Task: estimate the r²SCAN+rVV10 result for triclinic PuK4O4 (P-1, No. 2).
Answer: formation energy -2.11 eV/atom

Task: estimate the DFT-r2SCAN result for Eu2Zn2O2SeS (P3m1).
Answer: formation energy -2.02 eV/atom